Formula	Symmetry	Theory	Result
LaIr3Pd2	P6/mmm	r2SCAN	second-order elastic constant C11 304 GPa; second-order elastic constant C12 175 GPa; second-order elastic constant C13 134 GPa; second-order elastic constant C33 360 GPa; second-order elastic constant C44 86.8 GPa
NbRuGe	Ima2	r2SCAN	n(Nb 4d) per atom summed over filled states 4.2; DOS-weighted average of E − EF over occupied Nb 4d states -3.01 eV; n(Ru 4d) per atom summed over filled states 7.3; DOS-weighted average of E − EF over occupied Ru 4d states -2.99 eV; n(Ge 4s) per atom summed over filled states 1.2; DOS-weighted average of E − EF over occupied Ge 4s states -10.13 eV
AuRhCl4	C2/c	r2SCAN+rVV10	average partial charge on gold by Bader partitioning 0.39 e; average partial charge on rhodium by Bader partitioning 1.00 e; average partial charge on chlorine by Bader partitioning -0.35 e
Mg4Rh7As6	Im-3m	r2SCAN	N_4d(EF) of Rh in states/(eV·Rh atom) 0.47; N_4s(EF) of As in states/(eV·As atom) 0.066; N_4p(EF) of As in states/(eV·As atom) 0.23
Fr3Rb2(O2)4	C2/m	r2SCAN+rVV10	n(Rb 4p) per atom summed over filled states 6.0; DOS-weighted average of E − EF over occupied Rb 4p states -11.04 eV; n(O 2p) per atom summed over filled states 4.4; DOS-weighted average of E − EF over occupied O 2p states -4.12 eV
HgNiGe2O6	C2/c	r2SCAN+U	main component Vzz of the EFG tensor at Ni -4.76 ×10²¹ V/m²; quadrupole asymmetry parameter for nickel 0.12; absolute value of eQV_zz/h at the nickel nucleus 18.7 MHz; max. NQR freq. (Ni) 9.35 MHz; main component Vzz of the EFG tensor at Ge -8.14 ×10²¹ V/m²; quadrupole asymmetry parameter for germanium 0.29
Ba5Ir2O10	C222_1	r2SCAN	Ir-site μ_spin magnitude (incl. SOC) 0.49 Bohr magnetons
C7H14F3O3STe2	P-1	r2SCAN+rVV10	n(F 2p) per atom summed over filled states 5.1; mean energy of the filled fluorine 2p states measured from the valence band edge -7.01 eV
Co3Ni2Ir2	C2/m	r2SCAN	main component Vzz of the EFG tensor at Ni -0.95 ×10²¹ V/m²; quadrupole asymmetry parameter for nickel 0.93; absolute value of eQV_zz/h at the nickel nucleus 3.71 MHz; max. NQR freq. (Ni) 2.10 MHz
CsCoRuF6	P-1	r2SCAN+U	average partial charge on cesium by Bader partitioning 0.95 e; average partial charge on cobalt by Bader partitioning 1.57 e; average partial charge on ruthenium by Bader partitioning 1.81 e; average partial charge on fluorine by Bader partitioning -0.72 e
Sc8MgZr2	C2/m	r2SCAN	cell volume per atom 24.5 Å³ per atom
Mg5GaSn	P4/mmm	r2SCAN	mean Mg Bader volume 8.7 Å³; mean Ga Bader volume 53.7 Å³; mean Sn Bader volume 56.8 Å³
RbAsF6 (rubidium hexafluoroarsenate)	R-3m	r2SCAN	mn* parallel to the (001) plane 0.86 m_0; electron mass parallel to the c-axis 1.0 m_0
C12H24CdCl6N4O2	P-1	r2SCAN+rVV10	electron effective mass at 2° from the b axis 26 m_0
KCuUS4	P-1	r2SCAN	magnetic moment 0.00 μB/atom
CeY3Ru3	R3m	r2SCAN	average partial charge on cerium by Bader partitioning 0.87 e; average partial charge on yttrium by Bader partitioning 1.44 e; average partial charge on ruthenium by Bader partitioning -1.73 e
SrRhSn5	P4/mmm	r2SCAN	n(Rh 4d) per atom summed over filled states 8.5; DOS-weighted average of E − EF over occupied Rh 4d states -2.81 eV; n(Sn 5s) per atom summed over filled states 1.6; DOS-weighted average of E − EF over occupied Sn 5s states -7.19 eV; n(Sn 5p) per atom summed over filled states 2.6; DOS-weighted average of E − EF over occupied Sn 5p states -3.13 eV
CsBiCl14	P1	r2SCAN+rVV10	cell volume per atom 33.5 Å³ per atom
Fe2Pd9Sn	P4/mmm	r2SCAN	magnetic moment 0.75 μB/atom
Nd2(CN2)3 (neodymium carbodiimide)	C2/m	r2SCAN	cell volume per atom 14.2 Å³ per atom
Hf3NbC4	Cmmm	r2SCAN	⟨ε2^inter⟩ (800–2500 nm) 7.2
SmGa2	P6/mmm	r2SCAN	plasma frequency ωp 4.65 eV; Fermi-surface rms average of vF 6.84 ×10⁵ m/s; product of resistivity and mean free path 16.1 ×10⁻¹⁶ Ω m²; plasma frequency along the direction where it is lowest 4.17 eV; largest principal plasma frequency 4.88 eV; ρ0λ along the best axis 15.1 ×10⁻¹⁶ Ω m²
Ba3Ca2(PO4)3F	P6_3/m	r2SCAN shifted to the HSE06 gap	refractive index n (λ → ∞) 1.67; high-frequency dielectric constant 2.78; refractive index at 589 nm 1.68; Δn (long-wavelength limit) 0.009; birefringence at 589 nm 0.009; Abbe number 69
Rh2Pt9Cu	P4/mmm	r2SCAN	asymptotic Curie temperature 89 K
C6H8Br2O2S	P-1	r2SCAN+rVV10	E_form -0.24 eV per atom
PrAcS3	Pnma	r2SCAN+rVV10	cell volume per atom 25.9 Å³ per atom
Sc2NiPtC	P4/mmm	r2SCAN	n(Sc 3d) per atom summed over filled states 1.8; DOS-weighted average of E − EF over occupied Sc 3d states -2.81 eV; n(Ni 3d) per atom summed over filled states 8.6; DOS-weighted average of E − EF over occupied Ni 3d states -2.54 eV; n(Pt 5d) per atom summed over filled states 9.1; DOS-weighted average of E − EF over occupied Pt 5d states -3.27 eV
KYP2S6	P-1	r2SCAN	n(K 3p) per atom summed over filled states 6.0; mean energy of the filled potassium 3p states measured from the valence band edge -12.58 eV; n(Y 4d) per atom summed over filled states 1.6; n(P 3p) per atom summed over filled states 2.9; n(S 3p) per atom summed over filled states 4.6; mean energy of the filled sulfur 3p states measured from the valence band edge -2.14 eV
Ba3Sc2UO9	P-3m1	r2SCAN	r2SCAN-calculated gap in the absence of spin-orbit effects 1.97 eV
HfCu4In	F-43m	r2SCAN	average partial charge on hafnium by Bader partitioning 1.51 e; average partial charge on copper by Bader partitioning -0.39 e; average partial charge on indium by Bader partitioning 0.07 e
Y6BiSe5	C2/m	r2SCAN+rVV10	N_4d(EF) of Y in states/(eV·Y atom) 0.70; N_6s(EF) of Bi in states/(eV·Bi atom) 0.005; N_6p(EF) of Bi in states/(eV·Bi atom) 0.16; N_4p(EF) of Se in states/(eV·Se atom) 0.063
CaAg2CrF8	P2/m	r2SCAN+U	first-neighbor distance r(Cr–F) 1.91 Å; first-neighbor distance r(Ag–F) 2.22 Å; first-neighbor distance r(Ca–F) 2.22 Å